Calculated properties

- Al(CH₃)F₂/Rh(111) adsorption system: rev-vdW-DF2 (remark: this method missed its lab check; some starts fell apart, so it may be short-lived) adsorption energy, with more negative values meaning stronger binding -1.18 eV, formation energy (reference phases: Al(s), CH₄(g), HF(g), H₂(g)) -3.24 eV
- GaEt3 adsorbed on amorphous Al2O3 with 7.2 OH per nm², not dissociated, surface concentration 0.90E14 cm-2: rev-vdW-DF2//r2SCAN+rVV10 (remark: not checked against measurements; one small patch, and a learned potential made the glass; the surface is metastable, as it has a lower form) E_ad (negative values indicate attraction to the surface) -1.22 eV
- EtSH adsorbed on bare monoclinic HfO2(001), coverage 0.95 per nm², intact: RPA+rSE@PBEsol//r2SCAN+rVV10 (remark: not checked against measurements; the surface is metastable, as it has a lower form; at best metastable, as a reacted form is lower in r2SCAN+rVV10) E_ad (negative values indicate attraction to the surface) -1.28 eV
- RuO₄/α-cristobalite SiO₂(101), surface groups: 2.4 OSiMe3 nm⁻² + 2.4 OH nm⁻², not dissociated, surface concentration 0.61E14 cm-2: RPBE-D3//r2SCAN+rVV10 (remark: not checked against measurements; one of several forms of this termination; at best metastable, as a reacted form is lower in r2SCAN+rVV10) E_ad (negative values indicate attraction to the surface) -0.51 eV
- pyridine adsorbed on bare Si(100), with buckled dimers (p(2×2)), coverage 0.85 per nm², intact: r2SCAN+rVV10 (remark: this method missed its lab check) E_ad (negative values indicate attraction to the surface) -1.99 eV
- HF adsorbed on chlorinated rutile TiO2(110), with 2.6 terminal Cl and 2.6 bridging Cl per nm², coverage 0.87 per nm², intact: rev-vdW-DF2//r2SCAN+rVV10 (remark: not checked against measurements; depends on the slab's thickness) E_ad (negative values indicate attraction to the surface) -0.79 eV
- 3-hexyne adsorbed on Ru(0001), with a quarter layer of O in hcp hollows (2×2), not dissociated, surface concentration 0.99E14 cm-2: vdW-DF2 (remark: not checked against measurements) E_ad (negative values indicate attraction to the surface) -1.55 eV
- SiH2Cl2 adsorbed on Si/Ti-terminated C54-TiSi2(131) (axes a < b < c): RPBE//rev-vdW-DF2 (remark: the same calculation in rev-vdW-DF2 missed its lab check; some starts fell apart, so it may be short-lived) adsorption energy, with more negative values meaning stronger binding -0.65 eV, formation energy referenced to gas-phase HCl, SiH₄ and H₂ -2.08 eV
- atomic Cl adsorbed on hydroxylated bixbyite In2O3(111), with 3.4 bridging OH per nm², surface concentration 0.56E14 cm-2: RPBE-D3//r2SCAN+rVV10 (remark: not checked against measurements; a self-trapped state could be lower; the gap nearly closes, so it's sensitive to the cell and method) E_ad (negative values indicate attraction to the surface) -1.33 eV, E_ad referenced to 0.5 Cl₂ -0.03 eV
- AlCl₃ adsorbed on TiN(111) with a full monolayer of O at the next N lattice sites and 1/3 ML H bonded to the O, not dissociated, surface concentration 1.08E14 cm-2: rev-vdW-DF2 (remark: not checked against measurements; an idealized termination; counts from the monomer, though the vapour can be largely dimers) E_ad (negative values indicate attraction to the surface) -2.32 eV
- TiCl₄ adsorbed on AlN(10-10) with one OH on each top Al and one H on each top N, not dissociated, surface concentration 1.08E14 cm-2: HSE06-D3//r2SCAN+rVV10 (remark: not checked against measurements; the surface is metastable, as it has a lower form) E_ad (negative values indicate attraction to the surface) -1.86 eV
- BH₃ adsorbed on the clean, buckled-dimer Ge(100)-p(2×2) surface, not dissociated, surface concentration 0.78E14 cm-2: ωB97M-V//r2SCAN+rVV10 (remark: the same calculation in r2SCAN+rVV10 missed its lab check; counts from the monomer, though the vapour can be largely dimers) E_ad (negative values indicate attraction to the surface) -1.36 eV
- ethanethiol inhibitor adsorbed on uncovered W(110), not dissociated, surface concentration 0.88E14 cm-2: vdW-DF2 (remark: the same calculation in r2SCAN+rVV10 missed its lab check; at best metastable, as a reacted form is lower in r2SCAN+rVV10) E_ad (negative values indicate attraction to the surface) -1.02 eV
- NMe3 adsorbed on diamond(100)-(2×1), with one H on each dimer atom, not dissociated, surface concentration 0.99E14 cm-2: RPBE-D3//r2SCAN+rVV10 (remark: not checked against measurements) E_ad (negative values indicate attraction to the surface) -0.34 eV
- Si(nPr)(OMe)3 adsorbed on bare Co(0001), coverage 0.68 per nm², intact: vdW-DF2 (remark: the same calculation in r2SCAN+rVV10 missed its lab check) E_ad (negative values indicate attraction to the surface) -0.83 eV
- TiCl4 adsorbed on hydroxylated monoclinic ZrO2(001), with 7.5 bridging OH per nm², coverage 0.93 per nm², intact: RPBE-D3//r2SCAN+rVV10 (remark: not checked against measurements; at best metastable, as a reacted form is lower in r2SCAN+rVV10) E_ad (negative values indicate attraction to the surface) -1.54 eV